We ran HSE06 at r2SCAN's lattice on Ge on La's site next to interstitial H in hexagonal La2O3 [P-3m1] (charge +2, C1 symmetry) and found that its H–O bond length at the defect is 0.972 Å and its H...O separation between the hydrogen of the defect and the closest acceptor it points towards is 1.901 Å.